ordered KNa0.5Li0.5Te0.5Se0.5 (I2_12_12_1); PBEsol; formation energy: -1.1 eV/atom
PtSiS3 (C2/m); rVV10; formation energy: -0.6 eV/atom
Pb2IrO3 (Immm); vdW-DF-cx; formation energy: -0.8 eV/atom
KAuS (Pnma); r2SCAN; formation energy: -0.9 eV/atom
MgScAlO4 (Imma); PBEsol; formation energy: -3.2 eV/atom
Y10CuAu (I4/mmm); AM05 (remark: doubtful: it includes the strain energy of another functional's geometry); formation energy: -0.1 eV/atom
YTiAu2Ge2 (P3m1); HSE06 (remark: doubtful: it includes the strain energy of another functional's geometry); formation energy: -0.6 eV/atom
ordered KNa0.5Li0.5Te0.25Se0.75 (Fmm2); r2SCAN; formation energy: -1.3 eV/atom
ZrCu4Al (F-43m); PBEsol; formation energy: -0.2 eV/atom
ordered Ta0.5Nb0.5TiC (P3m1); MACE-MPA-0 (machine-learned potential); formation energy: -0.6 eV/atom
platinum ditelluride (I4/mmm); rev-vdW-DF2; formation energy: 0.3 eV/atom; vs observed: PtTe2 (P-3m1): formation enthalpy = -14 kcal/mol (298 K)
Ta2NbIrNi2 (I4mm); optB88-vdW (remark: doubtful: it includes the strain energy of another functional's geometry); formation energy: -0.3 eV/atom